{"compound": "Al(111) bonded to HfC(110) (rock salt type)", "method": "r²SCAN+rVV10", "work of separation [J/m²]": 3.80, "work of adhesion (at most twice the metal's surface energy) [J/m²]": 2.03, "contact angle [degrees]": 0}
{"compound": "Fm-3m VN(100) on Fm-3m NiO(100)", "method": "r²SCAN+rVV10", "remark": "this method failed a lab check: work of separation", "work of separation [J/m²]": 3.19}
{"compound": "orthorhombic Ca2Ga2O5(010) covered by orthorhombic Pd3S(001)", "method": "r²SCAN+rVV10", "remark": "this method failed a lab check: work of separation", "work of separation [J/m²]": 1.19}
{"compound": "orthorhombic YGe3(010) covered by hexagonal TaSi2(10-10)", "method": "r²SCAN+rVV10", "remark": "the work of separation and contact potential missed their lab checks", "work of separation [J/m²]": 2.44, "contact potential [eV]": -1.10}